{"compound": "AgMo", "space_group": "P21/m", "system": "niobium atom occupying a molybdenum lattice site (Nb_{Mo}), 1/16 substitution", "method": "DFT (r2SCAN)", "remark": "doubtful: it includes the strain energy of another functional's geometry", "substitution energy [eV]": -0.40}
{"compound": "Bi3SbSe3Te3", "system": "tin atom occupying a bismuth lattice site (Sn_{Bi}) (site 1 of 3) in a sheet, 1/6 substitution", "method": "DFT-PBEsol", "substitution energy [eV]": 0.23}
{"compound": "GaS", "space_group": "R-3m", "system": "indium atom occupying a gallium lattice site (In_{Ga}), 1/14 substitution", "method": "PBE+D3(BJ)", "substitution energy [eV]": 0.34}
{"compound": "Si2GeSn", "space_group": "P-6m2", "system": "Sb substituting for Sn, 1 in 8", "method": "PET-MAD-S 1.6 (machine-learned potential)", "substitution energy [eV]": 0.27}
{"compound": "CuAu-ordered AlGaN2", "system": "oxygen atom occupying a nitrogen lattice site (O_{N}), 1/16 substitution", "method": "revPBE", "remark": "doubtful: it includes the strain energy of another functional's geometry", "substitution energy [eV]": -0.50}
{"compound": "SnPbSe2", "space_group": "R-3m", "system": "gallium atom occupying a lead lattice site (Ga_{Pb}), 1/7 substitution", "method": "DFT-PBE", "remark": "doubtful", "substitution energy [eV]": 0.82}
{"compound": "ZrGeTe4", "space_group": "Cmc21", "system": "bismuth atom occupying a tellurium lattice site (Bi_{Te}) (site 1 of 4), 1/24 substitution", "method": "r2SCAN+D3(BJ)-ATM", "remark": "doubtful", "substitution energy [eV]": 0.98}
{"compound": "beta-AlF3", "system": "silicon atom occupying an aluminum lattice site (Si_{Al}) (site 1 of 2), 1/6 substitution", "method": "DFT (LDA)", "remark": "doubtful: it includes the strain energy of another functional's geometry", "substitution energy [eV]": 5.96}
{"compound": "WNb4CN4", "space_group": "P3m1", "system": "fluorine atom occupying a carbon lattice site (F_{C}), 1/4 substitution", "method": "DFT-PBEsol", "substitution energy [eV]": -0.70}
{"compound": "calcite-type NaNO3", "system": "silicon atom occupying a nitrogen lattice site (Si_{N}), 1/6 substitution", "method": "SevenNet-0 (machine-learned potential)", "substitution energy [eV]": -3.95}
{"compound": "HgCd3S2Se2", "space_group": "Pmm2", "system": "antimony atom occupying a sulfur lattice site (Sb_{S}) (next to 2 Cd and 2 Hg), 1/8 substitution", "method": "PET-OMAD-S (machine-learned potential)", "substitution energy [eV]": 1.75}
{"compound": "Al3As2Sb", "space_group": "Cm", "system": "zinc atom occupying an aluminum lattice site (Zn_{Al}) (next to 3 As and 1 Sb), 1/15 substitution", "method": "PET-OMAD-S (machine-learned potential)", "substitution energy [eV]": 0.68}
{"compound": "rock-salt SrS", "space_group": "Fm-3m", "system": "phosphorus atom occupying a sulfur lattice site (P_{S}), 1/27 substitution", "method": "DFT (r2SCAN)", "substitution energy [eV]": 3.82}
{"compound": "TiMg2GeO6", "space_group": "R3", "system": "bismuth atom occupying a magnesium lattice site (Bi_{Mg}) (site 1 of 2), 1/8 substitution", "method": "DFT-PBE", "substitution energy [eV]": 5.84}
{"compound": "Hg2Cd3S3Se2", "space_group": "R3m", "system": "iodine atom occupying a sulfur lattice site (I_{S}) (next to 4 Cd), 1/12 substitution", "method": "DFT-PBE", "substitution energy [eV]": 0.59}
{"compound": "rock-salt HfC", "space_group": "Fm-3m", "system": "W substituting for Hf, 1 in 16", "method": "DFT-PBE", "remark": "doubtful", "substitution energy [eV]": 1.77}
{"compound": "CdZrN2", "space_group": "R-3m", "system": "O substituting for N, 1 in 14", "method": "DFT-PBE", "remark": "doubtful: it includes the strain energy of another functional's geometry", "substitution energy [eV]": -2.14}
{"compound": "phenacite-type Ge3N4", "system": "carbon atom occupying a nitrogen lattice site (C_{N}) (site 2 of 2), 1/16 substitution", "method": "DFT (LDA)", "remark": "doubtful: it includes the strain energy of another functional's geometry", "substitution energy [eV]": 3.49}
{"compound": "Co", "space_group": "Fm-3m", "system": "manganese on a lattice site (Mn_{Co}), 1/27 substitution", "method": "DFT-PBEsol", "substitution energy [eV]": 0.42}
{"compound": "Mg3CTe", "space_group": "Pm-3m", "system": "Bi substituting for Te, 1 in 8", "method": "PET-MAD-S 1.6 (machine-learned potential)", "substitution energy [eV]": 1.41}
{"compound": "AlGa3P4", "space_group": "Amm2", "system": "sulfur atom occupying a phosphorus lattice site (S_{P}) (next to 4 Ga), 1/16 substitution", "method": "vdW-DF-C09", "remark": "doubtful: it includes the strain energy of another functional's geometry", "substitution energy [eV]": 0.24}
{"compound": "AlGaO3", "space_group": "R3", "system": "zinc atom occupying an aluminum lattice site (Zn_{Al}) (site 2 of 2), 1/8 substitution", "method": "DFT-PBEsol", "substitution energy [eV]": 5.86}
{"compound": "Al10MoNb", "space_group": "R-3", "system": "tin atom occupying an aluminum lattice site (Sn_{Al}) (next to 9 Al and 3 Mo), 1/40 substitution", "method": "rev-vdW-DF2", "remark": "doubtful: it includes the strain energy of another functional's geometry", "substitution energy [eV]": 0.96}
{"compound": "LaBi2", "space_group": "Cmce", "system": "Y substituting for La, 1 in 8", "method": "MACE-MPA-0 (machine-learned potential)", "substitution energy [eV]": 0.54}
{"compound": "Ga2InAsSb2", "space_group": "P3m1", "system": "tellurium atom occupying an antimony lattice site (Te_{Sb}) (next to 1 Ga and 3 In), 1/8 substitution", "method": "DFT-PBE", "substitution energy [eV]": -0.30}
{"compound": "wurtzite InN", "space_group": "P63mc", "system": "mercury atom occupying an indium lattice site (Hg_{In}), 1/18 substitution", "method": "MACE-MPA-0 (machine-learned potential)", "substitution energy [eV]": 2.49}
{"compound": "TiSi", "space_group": "Cmmm", "system": "indium atom occupying a silicon lattice site (In_{Si}), biaxial ε∥ = +0.8% on (010), doping level 1/16", "method": "optB88-vdW", "remark": "doubtful: it includes the strain energy of another functional's geometry", "substitution energy [eV]": 1.22}
{"compound": "W5Ge4Si6", "space_group": "P1", "system": "arsenic atom occupying a germanium lattice site (As_{Ge}) (site 4 of 4), 1/8 substitution", "method": "DFT-PBEsol", "substitution energy [eV]": 0.44}
{"compound": "dolomite-type MgCdC2O6", "space_group": "R-3", "system": "Li substituting for Mg, 1 in 4", "method": "SevenNet-0 (machine-learned potential)", "substitution energy [eV]": 2.81}
{"compound": "rock-salt MnS", "system": "phosphorus atom occupying a sulfur lattice site (P_{S}), 1/16 substitution", "method": "PET-OMat-S (machine-learned potential)", "remark": "not the ground state", "substitution energy [eV]": 0.48}
{"compound": "MgHg3Zn2O6", "space_group": "P3m1", "system": "Al substituting for Zn (site 2 of 2), 1 in 6", "method": "rVV10", "substitution energy [eV]": -4.25}
{"compound": "pyrite-type IrO2", "system": "niobium atom occupying an iridium lattice site (Nb_{Ir}), 1/8 substitution", "method": "TPSS", "remark": "doubtful: it includes the strain energy of another functional's geometry", "substitution energy [eV]": -5.28}